A neutral Ge vacancy (site 1 of 2) in 4H-germanium (cell size N_atoms = 32) was studied in PBE0 (remark: doubtful: the moment doesn't fit the electron count, so bands are partly filled on this k-mesh), where its computed gap between filled and empty levels equals 0.000 eV, its net spin moment of the cell equals 1 μB and its largest spin moment on one atom equals 0.151 μB.

The (010) surface of NbMo (Cmmm) (11.5 Å film) was studied in AM05, where its density of states within about 0.2 eV of the Fermi level equals 0.844 states/eV per atom.

Within r2SCAN, the (010) surface of TaVP2 (Imm2) (9.9 Å film) (remark: doubtful: it includes the strain energy of another functional's geometry) is found to have a surface energy of 2.79 J/m².

AlZr₂N MAX phase was studied in PBEsol (remark: doubtful: it includes the strain energy of another functional's geometry), where its energy of formation equals -1.32 eV per atom.

Within r2SCAN, Sn substituting for Bi (site 1 of 2) in Bi2GaAlO6 (R3) (1 in 8) is found to have a substitution energy of 0.61 eV.

ordered In₀.₅Al₀.₁₂₅Ga₀.₃₇₅P (No. 156) was studied in RPBE (remark: doubtful: it includes the strain energy of another functional's geometry), where its energy of mixing from InGaP2 and InAlP2 in the P3m1 structure equals -0.426 meV/atom.

tantalum tungsten selenide (TaWSe₄) (No. 187) (biaxially strained by +0.5% in the (0001) plane) was studied in PBE+D3(BJ), where its lattice constant a equals 3.380 Å and its lattice constant c equals 12.51 Å.

The neutral Mn vacancy in lithium manganese rhodium oxide (LiMnRhO₄) (No. 74) (cell size N_atoms = 28) was studied in PBEsol, where its net spin moment of the cell equals 9 μB and its largest spin moment on one atom equals 2.773 μB.

CaF2-type platinum dialuminide(110) surface (slab thickness = 8.4 Å) was studied in PBEsol (remark: doubtful: it includes the strain energy of another functional's geometry), where its surface energy equals 1.47 J/m².

Within PBEsol, substitutional Mo on the Ta site in ordered Ta₀.₂Nb₀.₈N (No. 187) (sublattice concentration 1/4) is found to have a density of states within about 0.4 eV of the Fermi level of 0.104 states/eV per atom.

Within PBEsol, Si₃GeSn₂ (No. 44) is found to have a shear modulus (Hill average) of 42.01 GPa, a Young's modulus (Hill average) of 104.3 GPa, a Poisson's ratio (Hill average) of 0.241, a Vickers hardness (empirical estimate) of 6.344 GPa, a longitudinal speed of sound in a polycrystal of 5.298 km/s and a transverse speed of sound in a polycrystal of 3.095 km/s.

polar orthorhombic zirconium dioxide(100) surface (slab thickness = 13.1 Å) was studied in r²SCAN0, where its electron affinity equals 2.80 eV. Experimentally, ZrO2 (phase not stated) has an electron affinity of 2.07 eV.

Within PET-OMat-S (machine-learned potential), MnFe₂Ni₃ intermetallic (No. 47) (remark: without LO-TO splitting) is found to have a top optical phonon of 277 cm⁻¹.

The (100) face of titanium molybdenum nitride (TiMoN) (No. 74) (slab thickness = 6.2 Å) was studied in PBEsol, where its surface energy equals 2.26 J/m².

The neutral Mo self-interstitial in molybdenite (molybdenum disulphide) (No. 194) (supercell size: 24 atoms, chemical potential limit: S-rich) was studied in PET-OMat-S (machine-learned potential) (remark: doubtful: it includes the strain energy of another functional's geometry), where its defect formation energy equals 4.13 eV.

Within PET-OMat-S (machine-learned potential), neutral H at an interstitial site in hafnium carbide (Hf₈C₅) (No. 166) (supercell size: 26 atoms, chemical potential limit: C-rich) is found to have a defect formation energy of -0.71 eV.